Simulation summary

LAK on r2SCAN geometries predicts that an H atom (neighbours Ga at 1.65 Å (which has 3 O), Ga at 1.85 Å (3 O); nearest O at 2.70 and 2.74 Å) at an O vacancy holding one H (charge +1; as H on metal; the missing O was bonded to 3 Ga; nearest metals Ga at 1.7 Å, Ga at 2.0 Å, Ga at 2.2 Å, Ga at 3.5 Å and Ga at 3.5 Å) in amorphous phase of In-Ga-Zn-O with 1:3:2 cation stoichiometry (remark: such values missed their lab check, which had only other elements; a learned potential made the glass) has an electric quadrupole coupling constant C_Q of the ²H nucleus of 0.064 MHz and a quadrupolar asymmetry of 0.42.
HSE06 hybrid DFT predicts that a Si dangling bond (backed by two N and one O) with added O near the interface of Si4O5N2 on Si(001) (1.9 Å into the amorphous Si4O5N2 from interface 1) (remark: one site in one model; the site was built around H, so may be tight; a lower structure may be missing; the passivant also bonds to other atoms; not checked against measurements) has an energy gain on capture of a free O atom (positive if bound) without change of the charge state -1 of 7.71 eV, a dissociation energy to release a free O atom with the Fermi level at the VBM of Si (positive if bound) of 4.99 eV, a binding energy relative to an isolated O atom with the Fermi level at Si midgap (positive = bound) of 6.11 eV and an oxygen binding energy referenced to the free atom for a Fermi level at the silicon conduction band edge (positive when bound) of 7.24 eV.
HSE06 on r2SCAN geometries gives an O atom (bonded to 2 In and 1 Ga; 3.46 Å from the defect) at an O vacancy (charge 0; the missing O was bonded to 1 In and 2 Ga; nearest metals Ga at 1.6 Å, Ga at 1.9 Å, In at 2.0 Å, Ga at 3.2 Å and In at 3.2 Å) in amorphous In-Ga mixed oxide with a molar In-to-Ga ratio of 3:1 (remark: such values missed their lab check; a learned potential made the glass) a ¹⁷O C_Q of 5.03 MHz.
scalar-relativistic ωB97M-V gives a two-atom system of uncharged Cd and Lu in free space (lowest electronic state found, classical scattering, repulsive part of the potential, vs. center-of-mass energy) (remark: not checked against measurements) a transport cross section at 100 eV of 5.26 Å², a transport cross section at 300 eV of 3.37 Å², a transport cross section at 1000 eV of 1.96 Å² and a transport cross section at 3000 eV of 1.11 Å².
binary-encounter-Bethe (BEB) theory on Hartree-Fock orbitals with an ωB97M-V threshold gives gaseous Ge(OEt)4 (name: tetraethoxygermane) (remark: not checked against measurements) a 70 eV total electron ionisation (EI) cross-section of 29.5 Å², a 100 eV total electron ionisation (EI) cross-section of 29.4 Å², a 200 eV total electron ionisation (EI) cross-section of 24.1 Å², a 500 eV total electron ionisation (EI) cross-section of 14.4 Å² and a 1000 eV total electron ionisation (EI) cross-section of 8.82 Å².
rev-vdW-DF2//r2SCAN+rVV10 predicts that the reaction Ru(EtCp)2 → C14H17Ru* + H* (by C-H scission; Ru(EtCp)2 = bis(ethylcyclopentadienyl)ruthenium) at a full inhibitor layer of 1-hexyne (bound by BuCCH → C6H9* + ½ H2; 6.1 per nm²), less one molecule per cell, on bare Cu(111) surface (supercell area of 1.48 nm²) (remark: not checked against measurements; the inhibitors move aside, over an unknown barrier) has a transition-state level, with the zero of energy at the separated reactants of 2.06 eV, a barrier height measured from the adsorbed state of 2.69 eV, a ΔETS = ETS(with inhibitor) − ETS(without inhibitor), best site on each surface of 1.72 eV and a reaction energy to the adsorbed products, relative to the separated reactants of 1.40 eV.
B2GP-PLYP-D3(BJ)//ωB97X-D3(BJ) gives gaseous AlCl(NH3) (name: amminechloroaluminium) (remark: not checked against measurements) a vertical ionization potential of 7.62 eV and an adiabatic ionization energy of 7.15 eV.
PBE0-D3(BJ) predicts that the gas-phase reaction Al(C2H5)Br2 → AlBr2 + C2H5 (remark: not checked against measurements) has a heat of reaction, ΔH, at 298 K of 303.8 kJ/mol and a ΔrS(298 K, 1 bar) of 179 J/(mol K).
harmonic transition-state theory on r2SCAN+rVV10//rev-vdW-DF2 gives RhH(CO)2* → Rh(CO)2* + H* on Rh(111) (remark: the same calculation in rev-vdW-DF2 missed its lab check on barriers; the slab's lower magnetic state isn't used) a log10 k_fwd (s⁻¹) at 200 °C of 11.7, a log10 k_fwd (s⁻¹) at 300 °C of 12.0, a log10 k_fwd (s⁻¹) at 400 °C of 12.3 and a base-10 logarithm of the per-site reverse rate constant in s⁻¹ at 300 °C and unit coverages of 10.7.
PBE0-D3(BJ)//ωB97X-D3(BJ) predicts that gaseous IrHF2⁺ (quartet, cation of: difluorohydridoiridium) (remark: the doublet is spin-contaminated, so the true gap may differ much) has an electronic energy of the S = 1/2 state relative to the S = 3/2 state of 0.40 eV.
r2SCAN ΔSCF on r2SCAN+rVV10 geometries predicts that a surface Ru atom (bonded to O and 9 Ru, and to 2 C of the adsorbate; 1.0 Å below the adsorbate-free surface's top heavy atom) beside intact adsorbed 3-hexyne on Ru(0001) slab with an ordered (2×2) overlayer of O adatoms in threefold hcp positions (¼ monolayer) (θ = 0.99 nm⁻²) (remark: its lab check passed, but had no case like this) has an EB(Ru 3d5/2) (EF = 0, calibrated to one experimental line) of 280.26 eV, a Ru 3d5/2 CLS relative to the substrate component of 0.26 eV, a Ru 3d5/2 initial-state shift vs. the substrate line of 0.23 eV and a Ru 3d5/2 XPS shift due to final-state effects, measured from the substrate's own peak of 0.03 eV.
DFT-LDA gives monoclinic P21/c ZrO2 with 6.25% Sc substitution on the cation sublattice and, on the O sublattice, 1.56% charge-compensating plus 1.56% uncompensated vacancies (zero stress, one Zr30Sc2O62 special quasirandom structure (SQS)) (remark: not checked against measurements) a relative energy (polar Pca2_1 phase = 0) of -32.2 meV per formula unit.
rev-vdW-DF2 gives an ordered monolayer of the amine C8H19N (R-NH2 → RNH2*, R = octyl) on bare monoclinic HfO2(-111) (4.58 molecules per nm², 2 per cell) a number of gauche defects in the tails of 0 per cell, an average number of bonds to the surface of 1 per molecule and an avg. bond length, adsorbate N to substrate Hf of 2.42 Å.
PBEsol + Landauer transport predicts that high-Σ asymmetric grain boundary in fcc Ir (Σ75, 52.2°, planes (3 -4 0)/(2 -11 10)) with interstitial O (site no. 3 of 132 in order of increasing energy from a machine-learning potential, 0.9 solutes per nm²) (remark: the same calculation in r2SCAN missed its lab check on pure metals' clean boundaries) has a change in specific resistance relative to the clean grain boundary of 0.068 fΩ m², a specific resistance of 0.640 fΩ m², a mean reflection coefficient for electrons arriving from the (3 -4 0) grain of 57.0 %, a mean reflection coefficient for electrons arriving from the (2 -11 10) grain of 56.4 % and a Landauer G/A of 0.8852 ×10¹⁵ S/m².
r2SCAN+rVV10//PBE0-D3(BJ) gives the gas-phase reaction Co(tmeda)Cl2 → Co(tmeda)Cl + Cl (tmeda: tetramethylethylenediamine) (remark: not checked against measurements) a heat of reaction, ΔH, at 298 K of 411.7 kJ/mol.
r2SCAN+rVV10 gives the reaction Zn* + 2 F* + CH3COOH(g) → Zn vacancy + ZnF(CH3COO)(g) + HF(g) at a top Zn atom (originally bonded to 4 F and 1 O) on fluorinated wurtzite ZnO(10-10), with 11.9 F per nm² (1.34 nm² cell) (remark: this method missed its lab check on which materials etch; the surface is metastable, as it has a lower form) an overall reaction energy per atom removed of 2.55 eV.
optB88-vdW//rev-vdW-DF2 gives (CH3)3CNH on Mo(111) (remark: the same calculation in rev-vdW-DF2 missed its lab check) a formation energy w.r.t. CH4(g) + NH3(g) + H2(g) of 0.95 eV.
r2SCAN-D4//ωB97X-D3(BJ) predicts that the product complex of the gas-phase ligand exchange Ru(acac)2(CO)2 + SiH2Cl2 → Ru(acac)Cl(CO)2 + SiH2ClOC(CH3)(CHC(CH3)(O)) (singlet; acac: acetylacetonate) (remark: not checked against measurements) has a relative enthalpy ΔH at 298 K (isolated reactants taken as zero) of -25.0 kJ/mol.
PBEsol on HSE06 geometries predicts that Al on N's site in wurtzite AlN [P63mc] (charge +3, spin 1/2, about C1 symmetry, nucleus: N with 4 Al at 1.87 to 1.92 Å, 2.8 Å from the atom with the most spin) (remark: this charge is never the stable one) has an a_iso(¹⁴N) of 19.2 MHz, a dipolar hyperfine coupling T of ¹⁴N (A∥ = A_iso + 2T) of 2.65 MHz, a CQ(¹⁴N) of 0.39 MHz and a N↑ − N↓ in the atom's Voronoi cell of 0.057 electrons.
CCSD(T)//ωB97X-D3(BJ) gives the loss of Br⁻ from TiBr2 on gas-phase electron attachment to leave neutral TiBr (remark: not checked against measurements) a thermodynamic threshold energy at 0 K of 1.24 eV.
PBE0-D3(BJ)//ωB97X-D3(BJ) gives the loss of F⁻ from AsF2Cl on gas-phase electron attachment to leave neutral AsFCl (remark: not checked against measurements) a thermodynamic threshold energy at 0 K of 1.38 eV.
r2SCAN meta-GGA predicts that off-center substitutional Co at the Sc site in Al3Sc [Pm-3m] (remark: it's magnetic in only some functionals) has an Ω_rel (supercell size: 216 sites) of -7.6 Å3, a nearest defect atom–Al distance of 2.41 Å, an off-center displacement of the Co defect atom of 0.73 Å, a Bader charge of the Co defect atom of -2.36 e and a local magnetic moment of the Co defect atom, positive when parallel to the cell's total moment of 0.48 μB.
r2SCAN+rVV10 predicts that a perovskite cell of 8 SrTiO3 units with 3 of its strontium atoms replaced by barium (one SQS supercell relaxed to zero stress, Cm symmetry) (remark: not checked against measurements) has an effective coordination number (ECoN) of Sr of 11.8, a greatest distance of any Sr atom from its ideal site of 0.09 Å, an average length of the bonds to titanium of 1.953 Å, a shortest Ti–ligand distance of 1.873 Å, an effective coordination number (ECoN) of Ti of 5.7 and a greatest distance of any Ti atom from its ideal site of 0.14 Å.
ωB97M-V/SMD//B3LYP-D4 gives the aqueous cleavage of the Hf-O bond of Hf(OH)3-OTi(OH)3 (a cluster model of doped or mixed HfO2) by H3PO4 (3 further explicit waters, etchant at 1 mol/L, a path on which the metal first binds the new group) (remark: this method missed its lab check; the change with temperature is unreliable; the metal has fewer neighbors than in many solids, so may react far more easily than its film; the metal may hold too few waters; ωB97M-V's barriers on metals are below measured ones; forms with a further bridge, which can be much lower, were left out) a ΔG‡(80 °C, largest rise from reactants or any earlier minimum) of 87.4 kJ/mol, a log₁₀(k_TST/s⁻¹) per bond (80 °C, [etchant] = 1 M) of -0.1, a ΔG‡(160 °C, largest rise from reactants or any earlier minimum) of 89.7 kJ/mol and a log₁₀(k_TST/s⁻¹) per bond (160 °C, [etchant] = 1 M) of 2.1.
ωB97X-D3(BJ) predicts that gaseous c-C5F8⁺ (doublet, cation of: octafluorocyclopentene) has a lowest Hirshfeld (stockholder) charge at any one fluorine centre of -0.03 e, a highest Hirshfeld charge on any F atom of 0.11 e, a lowest Hirshfeld (stockholder) charge at any one carbon centre of 0.15 e, a highest Hirshfeld charge on any C atom of 0.23 e, a least positive Hirshfeld spin population of any fluorine atom of 0.01 and a max. Hirshfeld spin on any one F atom of 0.12.
ωB97M-V//ωB97X-D3(BJ) predicts that the gas-phase ion-pair formation e⁻ + InF3(C2H4) → InF2(C2H4)⁺ + F⁻ + e⁻ (remark: not checked against measurements) has a thermodynamic threshold energy at 0 K of 9.05 eV.
r2SCAN+rVV10 gives wz-Al0.75Sc0.25N with a cation-site Ga concentration of 33.3% (zero stress, one Al20Ga16Sc12N48 special quasirandom structure (SQS)) (remark: this method missed its lab check) an ε∞,⊥ of 5.16 and a high-frequency dielectric constant parallel to the c axis of 5.34.
HISS gives V_O defect in the interface region of a-Al2O3 on a-InGaZn4O7 (distance to interface 1 = 0.2 Å, in a-Al2O3, nearest neighbors 1 × Al, 1 × Ga, 2 × Zn) (remark: one site in one model; shallow levels aren't counted; a nearby site is lower; a lower state of another sort isn't counted; a lower structure may be missing) a stable charge state q at EF = EV (amorphous InGaZn4O7) of 2 e and a charge state of lowest formation energy at the conduction band minimum of amorphous InGaZn4O7 of 0.00 e.
r2SCAN meta-GGA predicts that a Zn atom (bonded to 4 O; 3.79 Å from the defect) at interstitial H (charge +1; as a hydroxyl; nearest metals Zn at 2.6 Å, In at 2.6 Å, In at 2.8 Å, Zn at 2.8 Å and Ga at 3.0 Å) in amorphous phase of In-Ga-Zn-O with 1:1:2 cation stoichiometry (remark: not checked against measurements; a learned potential made the glass; without the cell's charged background, about 0.2 eV higher per unit of positive charge; with the core hole its sign may differ) has an initial-state Zn 1s core-level shift (CLS) from the mean Zn binding energy in the defect-free film of -0.46 eV and an initial-state Zn 1s core-level binding energy shift relative to the same atom in the defect-free structure of -0.34 eV.
r2SCAN+rVV10 predicts that adsorbed HfF4 on 4H-SiC(0001):OH with every surface Si site bearing one OH (molecular adsorption, coverage 1.02 nm⁻²) (remark: an idealized termination) has a distortion energy of the surface on adsorption of 0.75 eV, an adsorbate strain energy (distortion/interaction analysis) of 1.48 eV, an interaction term of the adsorption energy, with adsorbate and surface in their deformed geometries of -4.10 eV, a nonlocal vdW term of the adsorption energy of -0.37 eV, a zero-point vibrational energy difference upon adsorption of 0.04 eV and a highest harmonic vibrational frequency of the adsorbate of 702 1/cm.
rev-vdW-DF2 predicts that an ordered monolayer of the thiol C8H18S (R-SH → RS* + ½ H2, R = octyl) on bare Au(111) (3.92 molecules per nm², 2 per cell) (remark: this kind of calculation missed its lab check; without the metal adatoms that real thiolates bind; such changes were mostly too negative; without the herringbone reconstruction) has a work-function modification Δϕ due to the coating of -1.38 eV.
GGA-PBEsol gives ScNi2Si2 [I4/mmm] (r2SCAN-relaxed structure) a ballistic conductance per unit area across the (001) plane of 0.979 ×10¹⁵ S/m², a ballistic conductance per unit area across the (100) plane of 0.736 ×10¹⁵ S/m², a ballistic conductance per unit area across the (110) plane of 0.697 ×10¹⁵ S/m², a ballistic conductance per unit area across the (101) plane of 0.784 ×10¹⁵ S/m² and a ballistic conductance per unit area across the (111) plane of 0.727 ×10¹⁵ S/m².